Computed values

AM05 run on C3Ge4Si [P3m1] finished: density of states N(E) averaged over approximately E_F ± 0.2 eV = 0.268 states/eV per atom
DFT-PBEsol run on 3C-Ag finished: density of states N(E) averaged over approximately E_F ± 0.2 eV = 0.263 states/eV per atom, ⟨v_F⟩ = 14.19 10⁵ m/s, G_H = 35.01 GPa, Hill Young's modulus E_H = 95.69 GPa, second-order elastic constant C11 = 144.3 GPa, second-order elastic constant C12 = 107.2 GPa; vs lab value: shear modulus = 30.3 GPa (fcc), Young's modulus = 75.8 GPa (298 K), C11 = 122 GPa (cubic, 298 K), C12 = 89.7 GPa (fcc, single crystal, 298 K)
DFT-PBEsol run on As2Mg2Zn [I4/mmm] finished: density of states N(E) averaged over approximately E_F ± 0.2 eV = 0.188 states/eV per atom
LAK run on FeCo2Ni [P4/mmm] finished: density of states N(E) averaged over approximately E_F ± 0.2 eV = 0.650 states/eV per atom, ⟨v_F⟩ = 3.965 10⁵ m/s, spin polarization around the Fermi energy = -61.20 %, highest spin magnetic moment among all atomic sites = 3.047 μ_B